Calculated properties

PBE0-D3(BJ)/SMD//B3LYP-D4 with 12 explicit outer waters predicts that the complex formation step C7H6N2 + [Ga(H2O)6]³⁺ ⇌ [Ga(C7H6N2)(H2O)5]³⁺ + H2O in aqueous medium (ligand, in any protonation state: benzimidazole) (remark: the same calculation in ωB97M-V/SMD missed its lab check; the method's mean absolute error on like measurements is 2.2 log units) has a log10 of the binding constant at 25 °C of 2.7.
r²SCAN-D4/SMD//B3LYP-D4 with no outer waters predicts that the aqueous equilibrium [AlCl(H2O)5]²⁺ + Cl⁻ ⇌ [AlCl2(H2O)4]⁺ + H2O (remark: the same calculation in ωB97M-V/SMD missed its lab check; the method's mean absolute error on like measurements is 8.8 log units; a structure keeps a stray imaginary mode) has a log10 of the binding constant at 25 °C of 6.1.
ωB97M-V/SMD//B3LYP-D4 with 12 explicit outer waters predicts that the conversion of [Pt(H2O)4]²⁺ to dissolved [Pt(C3H2O4)(H2O)2] in water with uptake of one C3H2O4²⁻ and loss of 2 H2O (ligand, in any protonation state: malonate) (remark: this method missed its lab check; the method's mean absolute error on like measurements is 1.8 log units) has a log10 of the binding constant at 25 °C of 9.9 and a standard Gibbs energy of reaction at 25 °C of -56.3 kJ/mol.
ωB97M-V/C-PCM//B3LYP-D4 with no outer waters predicts that the reaction of [Ni(H2O)6]²⁺ with C2H3N4⁻ in water to give [Ni(C2H4N4)(OH)(H2O)4]⁺ and H2O (ligand, in any protonation state: 3-amino-1,2,4-triazole) (remark: the same calculation in ωB97M-V/SMD missed its lab check) has a log10 of the binding constant at 25 °C of 13.6.
LC-ωPBE-D3(BJ)/SMD//B3LYP-D4 with no outer waters predicts that [Al(H2O)6]³⁺(aq) + C6H5O3⁻(aq) ⇌ [Al(C6H5O3)(H2O)4]²⁺(aq) + 2 H2O (ligand, in any protonation state: maltolate) (remark: the same calculation in ωB97M-V/SMD missed its lab check; the method's mean absolute error on like measurements is 8.8 log units) has a log10 of the binding constant at 25 °C of 25.9.
ωB97M-V/SMD//B3LYP-D4 with 12 explicit outer waters gives [Bi(H2O)8]³⁺(aq) + HO2⁻(aq) ⇌ [Bi(H2O2)(OH)(H2O)4]²⁺(aq) + 3 H2O (ligand, in any protonation state: peroxide) (remark: this method missed its lab check; the method's mean absolute error on like measurements is 1.8 log units) a log10 of the binding constant at 25 °C of 6.6 and a standard Gibbs energy of reaction at 25 °C of -37.7 kJ/mol.
PBE0-D3(BJ)/SMD//B3LYP-D4 with 12 explicit outer waters predicts that Co(C2H3O2)(H2O)5+ + C2H3O2- = Co(C2H3O2)2(H2O)4 + H2O (aqueous) (ligand, in any protonation state: acetate) (remark: the same calculation in ωB97M-V/SMD missed its lab check; the method's mean absolute error on like measurements is 2.2 log units) has a log10 of the binding constant at 25 °C of 2.5.
LC-ωPBE-D3(BJ)/SMD//B3LYP-D4 with no outer waters predicts that [Cu(H2O)4]⁺(aq) + C7H6N2(aq) ⇌ [Cu(C7H6N2)(H2O)2]⁺(aq) + 2 H2O (ligand, in any protonation state: benzimidazole) (remark: the same calculation in ωB97M-V/SMD missed its lab check; the method's mean absolute error on like measurements is 8.8 log units) has a log10 of the binding constant at 25 °C of 9.1.
ωB97M-V/SMD//B3LYP-D4 with 12 explicit outer waters predicts that the aqueous equilibrium [Mn(H2O)6]²⁺ + F⁻ ⇌ [MnF(H2O)5]⁺ + H2O (remark: this method missed its lab check; the method's mean absolute error on like measurements is 1.8 log units) has a log10 of the binding constant at 25 °C of 2.0 and a standard Gibbs energy of reaction at 25 °C of -11.5 kJ/mol.
r²SCAN-D4/SMD//B3LYP-D4 with 12 explicit outer waters predicts that the aqueous equilibrium [Cr(H2O)6]³⁺ + C6H5N3 ⇌ [Cr(C6H5N3)(H2O)5]³⁺ + H2O (ligand, in any protonation state: benzotriazole) (remark: the same calculation in ωB97M-V/SMD missed its lab check; the method's mean absolute error on like measurements is 1.9 log units) has a log10 of the binding constant at 25 °C of 0.3.
DLPNO-CCSD(T)/CBS//B3LYP-D4 plus ωB97M-V/SMD solvation with no outer waters predicts that the aqueous equilibrium [Ru(H2O)6]²⁺ + C3H3N2⁻ ⇌ [Ru(C3H4N2)(OH)(H2O)4]⁺ + H2O (ligand, in any protonation state: imidazole) (remark: the same calculation in ωB97M-V/SMD missed its lab check; the method's mean absolute error on like measurements is 9.5 log units) has a log10 of the binding constant at 25 °C of 17.8.
PBE0-D3(BJ)/SMD//B3LYP-D4 with 12 explicit outer waters predicts that the aqueous equilibrium [Co(H2O)6]²⁺ + C10H12N2O8⁴⁻ ⇌ [Co(C10H12N2O8)(H2O)]²⁻ + 5 H2O (ligand, in any protonation state: ethylenediaminetetraacetate) (remark: the same calculation in ωB97M-V/SMD missed its lab check; the method's mean absolute error on like measurements is 2.2 log units) has a log10 of the binding constant at 25 °C of 35.2.
r²SCAN-D4/SMD//B3LYP-D4 with 12 explicit outer waters predicts that the complex formation step C3H4N2 + [Ru(C3H4N2)(H2O)5]³⁺ ⇌ [Ru(C3H4N2)2(H2O)4]³⁺ + H2O in aqueous medium (ligand, in any protonation state: pyrazole) (remark: the same calculation in ωB97M-V/SMD missed its lab check; the method's mean absolute error on like measurements is 1.9 log units) has a log10 of the binding constant at 25 °C of 8.9.
DLPNO-CCSD(T)/CBS//B3LYP-D4 plus ωB97M-V/SMD solvation with no outer waters gives the aqueous equilibrium [Bi(H2O)8]³⁺ + C2O4²⁻ ⇌ [Bi(C2O4)(H2O)6]⁺ + 2 H2O (ligand, in any protonation state: oxalate) (remark: the same calculation in ωB97M-V/SMD missed its lab check; the method's mean absolute error on like measurements is 9.5 log units) a log10 of the binding constant at 25 °C of 24.2.
PBE0-D3(BJ)/SMD//B3LYP-D4 with no outer waters predicts that the reaction [CrF4(H2O)2]⁻ + F⁻ ⇌ [CrF5(H2O)]²⁻ + H2O in aqueous solution (remark: the same calculation in ωB97M-V/SMD missed its lab check; the method's mean absolute error on like measurements is 8.8 log units) has a log10 of the binding constant at 25 °C of 9.6.
LC-ωPBE-D3(BJ)/SMD//B3LYP-D4 with no outer waters gives the reaction of [Pt(H2O)4]²⁺ with NO3⁻ in water to give [Pt(NO3)(H2O)3]⁺ and H2O (ligand, in any protonation state: nitrate) (remark: the same calculation in ωB97M-V/SMD missed its lab check; the method's mean absolute error on like measurements is 8.8 log units) a log10 of the binding constant at 25 °C of 4.0.
PBE0-D3(BJ)/SMD//B3LYP-D4 with 12 explicit outer waters gives the aqueous equilibrium [Ce(C2O4)(H2O)6]⁺ + C2O4²⁻ ⇌ [Ce(C2O4)2(H2O)4]⁻ + 2 H2O (ligand, in any protonation state: oxalate) (remark: the same calculation in ωB97M-V/SMD missed its lab check; the method's mean absolute error on like measurements is 2.2 log units) a log10 of the binding constant at 25 °C of 3.2.
ωB97M-V/SMD//B3LYP-D4 with 12 explicit outer waters plus a DLPNO-CCSD(T) correction found without them predicts that [Ga(H2O)6]³⁺ + C3H6NO2⁻ ⇌ [Ga(C3H7NO2)(OH)(H2O)4]²⁺ + H2O in water (ligand, in any protonation state: β-alaninate) (remark: the same calculation in ωB97M-V/SMD missed its lab check; the method's mean absolute error on like measurements is 2.3 log units) has a log10 of the binding constant at 25 °C of 9.2.
PBE0-D3(BJ)/SMD//B3LYP-D4 with 12 explicit outer waters gives the aqueous equilibrium [Zn(H2O)6]²⁺ + C2H4NO2⁻ ⇌ [Zn(C2H4NO2)(H2O)4]⁺ + 2 H2O (ligand, in any protonation state: acetohydroxamate) (remark: the same calculation in ωB97M-V/SMD missed its lab check; the method's mean absolute error on like measurements is 2.2 log units) a log10 of the binding constant at 25 °C of 8.2.
ωB97M-V/SMD//B3LYP-D4 with 12 explicit outer waters predicts that the aqueous equilibrium [Ru(H2O)6]³⁺ + NO2⁻ ⇌ [Ru(NO2)(H2O)5]²⁺ + H2O (ligand, in any protonation state: nitrite) (remark: this method missed its lab check; the method's mean absolute error on like measurements is 1.8 log units) has a log10 of the binding constant at 25 °C of 8.2 and a standard Gibbs energy of reaction at 25 °C of -46.9 kJ/mol.
r²SCAN-D4/SMD//B3LYP-D4 with 12 explicit outer waters predicts that the complex formation step NH3 + [Co(H2O)6]³⁺ ⇌ [Co(NH3)(H2O)5]³⁺ + H2O in aqueous medium (remark: the same calculation in ωB97M-V/SMD missed its lab check; the method's mean absolute error on like measurements is 1.9 log units) has a log10 of the binding constant at 25 °C of 8.4.
r²SCAN-D4/SMD//B3LYP-D4 with 12 explicit outer waters gives [Fe(H2O)6]^2+ + NH2OH <=> [Fe(NH2OH)(H2O)5]^2+ + H2O (aqueous) (ligand, in any protonation state: hydroxylamine) (remark: the same calculation in ωB97M-V/SMD missed its lab check; the method's mean absolute error on like measurements is 1.9 log units) a log10 of the binding constant at 25 °C of 5.8.
PBE0-D3(BJ)/SMD//B3LYP-D4 with 12 explicit outer waters predicts that the reaction of the [Cu(H2O)4]⁺ cation with the SO3²⁻ dianion in water to produce [Cu(SO3)(H2O)2]⁻ plus 2 H2O (ligand, in any protonation state: sulfite) (remark: the same calculation in ωB97M-V/SMD missed its lab check; the method's mean absolute error on like measurements is 2.2 log units) has a log10 of the binding constant at 25 °C of 8.4.
ωB97M-V/SMD//B3LYP-D4 with no outer waters predicts that the reaction [CuF3(H2O)]⁻ + F⁻ ⇌ [CuF4]²⁻ + H2O in aqueous solution (remark: this method missed its lab check; the method's mean absolute error on like measurements is 8.1 log units) has a log10 of the binding constant at 25 °C of 6.9 and a standard Gibbs energy of reaction at 25 °C of -39.3 kJ/mol.